[PBEsol] (010)-oriented RhPtO4 surface (space group Cmmm), 9.6 Å thick film: mean distance to the nearest neighbour = 1.956 Å, distance between the film's outermost nuclei = 8.852 Å, shortest distance between two atoms = 1.903 Å
[PBEsol] (11-20)-oriented SrSi2 surface (space group P-3m1), 5.9 Å thick film: mean distance to the nearest neighbour = 2.698 Å, distance between the film's outermost nuclei = 4.517 Å, shortest distance between two atoms = 2.362 Å
[PBE] rock-salt LaSb (space group Fm-3m), (001) surface, 13.1 Å film: mean distance to the nearest neighbour = 3.231 Å, distance between the film's outermost nuclei = 9.908 Å, shortest distance between two atoms = 3.188 Å
[PBEsol] Ru2FeSn (space group Fm-3m), (110) surface, 4.3 Å film: mean distance to the nearest neighbour = 2.514 Å, distance between the film's outermost nuclei = 2.936 Å, shortest distance between two atoms = 2.438 Å